Within DD-PBE0 + transition-state theory with r²SCAN prefactors, interstitial molecular H2 in amorphous indium zinc oxide (In:Zn = 2:1) (void-adjacent site average) (remark: a learned potential made the glass; not checked against measurements; only 4 of 8 sites gave a value) is found to have a log10 of the lowest-barrier hop's rate per second (charge 0, from H2 to one H on metal and a hydroxyl, at 100 °C) of 5.6, a log10 of the lowest-barrier hop's rate per second (charge 0, from H2 to one H on metal and a hydroxyl, at 250 °C) of 7.4 and a log10 of the lowest-barrier hop's rate per second (charge 0, from H2 to one H on metal and a hydroxyl, at 400 °C) of 8.4.

interstitial H in amorphous Ga-Zn oxide (Ga:Zn = 1:5) (mean over sites) was studied in HISS + transition-state theory with r²SCAN prefactors (remark: a learned potential made the glass; not checked against measurements; a larger cell would probably lower r2SCAN's barrier at most sites), where its log10 of the lowest-barrier hop's rate per second (charge -1, from H on metal to a hydroxyl, at 100 °C) equals -2.8, its log10 of the lowest-barrier hop's rate per second (charge -1, from H on metal to a hydroxyl, at 250 °C) equals 1.7 and its log10 of the lowest-barrier hop's rate per second (charge -1, from H on metal to a hydroxyl, at 400 °C) equals 4.3.

H interstitial in amorphous InGaZnO4 (cooling rate 3 K/ps) (averaged across sites) was studied in HSE06 + transition-state theory with r²SCAN prefactors (remark: a learned potential made the glass; not checked against measurements; only 11 of 32 sites gave a value; in r2SCAN it would probably ionise first at some sites; a larger cell would probably lower r2SCAN's barrier at most sites), where its log10 of the lowest-barrier hop's rate per second (charge -1, from H on metal to a hydroxyl, at 100 °C) equals -1.3, its log10 of the lowest-barrier hop's rate per second (charge -1, from H on metal to a hydroxyl, at 250 °C) equals 2.8 and its log10 of the lowest-barrier hop's rate per second (charge -1, from H on metal to a hydroxyl, at 400 °C) equals 5.2.

interstitial molecular H2 in amorphous gallium zinc oxide (Ga:Zn = 2:1) (void-adjacent site average) was studied in HSE06 + transition-state theory with r²SCAN prefactors (remark: a learned potential made the glass; not checked against measurements), where its log10 of the lowest-barrier hop's rate per second (charge 0, from H2 to one H on metal and a hydroxyl, at 100 °C) equals 2.1, its log10 of the lowest-barrier hop's rate per second (charge 0, from H2 to one H on metal and a hydroxyl, at 250 °C) equals 4.9 and its log10 of the lowest-barrier hop's rate per second (charge 0, from H2 to one H on metal and a hydroxyl, at 400 °C) equals 6.3.

Within r²SCAN + transition-state theory, interstitial H2 in an amorphous In–Ga–Zn oxide with atomic ratio In:Ga:Zn = 1:2:1 (void-adjacent site average) (remark: a learned potential made the glass; not checked against measurements) is found to have a log10 of the lowest-barrier hop's rate per second (charge 0, H2 moves to another place, at 100 °C) of -1.0, a log10 of the lowest-barrier hop's rate per second (charge 0, H2 moves to another place, at 250 °C) of 2.8 and a log10 of the lowest-barrier hop's rate per second (charge 0, H2 moves to another place, at 400 °C) of 4.9.

Within DD-PBE0 + transition-state theory with r²SCAN prefactors, the V_O-2H complex in a-InGaO with In:Ga = 3:1 (averaged across sites) (remark: a learned potential made the glass; not checked against measurements; in r2SCAN it would probably ionise first at some sites) is found to have a log10 of the lowest-barrier hop's rate per second (charge 0, H moves among the metals, at 100 °C) of 2.8, a log10 of the lowest-barrier hop's rate per second (charge 0, H moves among the metals, at 250 °C) of 5.8 and a log10 of the lowest-barrier hop's rate per second (charge 0, H moves among the metals, at 400 °C) of 7.4.

Within DD-PBE0 + transition-state theory with r²SCAN prefactors, the V_O-2H complex in a-InGaO with In:Ga = 1:5 (averaged across sites) (remark: a learned potential made the glass; not checked against measurements) is found to have a log10 of the lowest-barrier hop's rate per second (charge 0, from two H on metals to one H on metal and a hydroxyl, at 100 °C) of -2.4, a log10 of the lowest-barrier hop's rate per second (charge 0, from two H on metals to one H on metal and a hydroxyl, at 250 °C) of 2.0 and a log10 of the lowest-barrier hop's rate per second (charge 0, from two H on metals to one H on metal and a hydroxyl, at 400 °C) of 4.5.

Within DD-PBE0 + transition-state theory with r²SCAN prefactors, O-vacancy defect in a-In-Ga-Zn-O of metal composition In:Ga:Zn = 4:2:3 (atomic) (averaged across sites) (remark: a learned potential made the glass; not checked against measurements; in r2SCAN it would probably ionise first at most sites; a larger cell would probably lower r2SCAN's barrier at most sites) is found to have a log10 of the lowest-barrier hop's rate per second (charge 0, the vacancy moves, at 100 °C) of -10.3, a log10 of the lowest-barrier hop's rate per second (charge 0, the vacancy moves, at 250 °C) of -3.3 and a log10 of the lowest-barrier hop's rate per second (charge 0, the vacancy moves, at 400 °C) of 0.5.